First-principles data

Calculations on LiCu2Al [Fm-3m] with r²SCAN yield a volume of 12.4 Å³ per atom. Calculations on LiZr7Zn8 [P4/mmm] with r²SCAN yield a net moment of 0.00 μB per atom. Calculations on Ca2Pd2Ga [Immm] with r²SCAN yield an energy of formation of -0.78 eV per atom. With r²SCAN, we obtain for the (101) surface of ScPd6Sn [P4/mmm] a surface energy of 1.61 J/m². Calculations on Be3TeSe2 [I-4m2] with r²SCAN+rVV10 yield an energy of formation of -0.75 eV per atom. With r²SCAN+rVV10, we obtain for In11P8Te4 [P-42m] an energy of formation of -0.34 eV per atom. With r²SCAN+rVV10, we obtain for KLa3Ga4 [Pmmn] an energy of formation of -0.60 eV per atom. With r²SCAN, we obtain for Cr3Mo2O12 [Pbcn] a largest atomic moment of 2.26 μB, a magnetisation of 0.00 T and a lead of parallel spins over the best other order of -21 meV per magnetic atom.